Calculated properties

1. ZrTiAu (space group I4mm, No. 107): DFT-PBEsol (remark: doubtful: the average over energy may be far from the value at the Fermi level itself, and can even change the other way) electronic density of states near the Fermi level (within about 0.2 eV) 0.629 states/eV per atom
2. NbZr2TiN2 (space group Amm2, No. 38), on the lattice of HfZr2TiN2: DFT (r2SCAN) electronic density of states near the Fermi level (within about 0.2 eV) 0.440 states/eV per atom, orientationally averaged unscreened plasma frequency 3.543 eV, orientation-averaged ρλ product 16.69 10⁻¹⁶ Ω m²